Simulation summary

r2SCAN+rVV10 run on bare W(110) surface, reaction Hf(NMe2)4 → C8H23HfN4* + H* (by C-H scission; Hf(NMe2)4 = tetrakis(dimethylamido)hafnium) at a full inhibitor layer of CF3C2H4SH (bound by CF3C2H4SH → C3H4SF3* + ½ H2; 6.1 per nm²), simulation cell cross-section 1.48 nm² (remark: not checked against measurements; from a constrained structure, not a true saddle) finished: transition-state energy (relative to the separated reactants) = 7.22 eV, activation barrier (from the adsorbed state) = 7.83 eV, shift of the transition-state energy by the inhibitor (inhibited less uninhibited surface, each at its best site) = 10.84 eV
transition-state theory on optB88-vdW//r2SCAN+rVV10 run on bare amorphous HfO2, reaction C4H9S* → C4H8 + S* + H* at a full inhibitor layer of butanethiol (bound by BuSH → C4H9S* + H*; 0.8 per nm²), 1.19 nm² cell (remark: r2SCAN+rVV10 missed its lab check on layers' densities and losses; one patch of a glass that a learned potential made) finished: log10 of the net rate per site in s⁻¹, ignoring competing reactions (150 °C) = -12.5, log10 of the net rate per site in s⁻¹, ignoring competing reactions (250 °C) = -7.6, log10 of the net rate per site in s⁻¹, ignoring competing reactions (350 °C) = -4.2, log10 of the net rate per site in s⁻¹, ignoring competing reactions (450 °C) = -1.8
transition-state theory on rev-vdW-DF2//r2SCAN+rVV10 run on Si0.5Ge0.5(100)-(2×1):Cl (1 Cl per dimer atom), reaction GeCl4 → GeCl3* + Cl* (opening one of the surface's Si-Ge bonds), at a gas pressure of 10 Pa, in a 1.22 nm² simulation cell (remark: this method missed its lab check on sticking probabilities; a lower path may exist; one random arrangement of the alloy; the product can fall back, so it assumes a further step that takes 1 s) finished: log10 of the net rate per site in s⁻¹, ignoring competing reactions (150 °C) = -27.5, log10 of the net rate per site in s⁻¹, ignoring competing reactions (250 °C) = -22.2, log10 of the net rate per site in s⁻¹, ignoring competing reactions (350 °C) = -19.1, log10 of the net rate per site in s⁻¹, ignoring competing reactions (450 °C) = -18.1
transition-state theory on r2SCAN+rVV10 run on bare Ru(0001) surface, bis(cyclopentadienyl)dimethylhafnium adsorbed on a full inhibitor layer of acetylacetone (enol) (bound by Hacac → C5H7O2* + ½ H2; 2.5 per nm²), at a gas pressure of 10 Pa, in a 1.57 nm² simulation cell (remark: not checked against measurements; with estimated vibrations) finished: log10 of the equilibrium fractional coverage by the intact molecule, ignoring reactions (250 °C) = -5.7